Task: estimate the r2SCAN result for an O atom (bonded to 1 In, 1 Ga and 1 Zn at 1.87 to 2.03 Å) in amorphous InGaZnO4 of low density (5.53 g/cm³) (defect-free, quenched sample 1) (remark: such values missed their lab check; a learned potential made the glass).
Answer: nuclear quadrupole coupling constant C_Q of ¹⁷O 4.01 MHz and η (EFG) 0.57